Within a hydrogen-like model (on r2SCAN+rVV10's band mass), a La atom occupying a Ba lattice site in rhombohedral Ba3SiO (R-3c, #167) (remark: a hydrogen-like estimate) is found to have a lanthanum donor binding energy of 0.00 eV and an energy separation between the deepest defect level and the nearest band edge of 0.00 eV.